DFT results

- Nb adatom on bare InP(110): r²SCAN+rVV10 closest P separation at the diffusion saddle point (lowest-barrier hop) 2.48 Å, elevation above the unadsorbed surface's outermost atom at the activated state of the easiest hop -0.03 Å, net Bader charge at the saddle point of the lowest-energy hopping path 0.96 e, abs(ms) of the adatom from Hirshfeld partitioning, saddle point of the lowest-barrier hop 2.30 μB